DFT results

* WC-type NbN, dilute limit of Ir doping: r2SCAN (remark: it replaces Nb; with a chemical potential of -1.63 eV for the replaced atom) enthalpy of solution from the pure element 3.16 eV